Q: What does LAK on r2SCAN geometries give for P63mc 4H-SiC with 6.25% In occupancy of the C sublattice (3.0×10²¹ cm⁻³) (neutral impurity under periodic boundary conditions, hexagonal-layer site surrounded by 4 Si, site-symmetry group 3m, cell held at the undoped r2SCAN lattice, without spin-orbit coupling) (remark: not checked against measurements; another form is close in energy, and other methods may prefer it)?
A: The mean energy of the minority-spin In p level in the conduction band (above the valence band edge) is 3.33 eV, the bottom of the minority-spin In p level in the conduction band (above the valence band edge) is 3.07 eV, the top of the minority-spin In p level in the conduction band (above the valence band edge) is 3.72 eV, the filling of the minority-spin In p level in the conduction band is 0.0 % and the share on In of the minority-spin In p level in the conduction band is 34 %.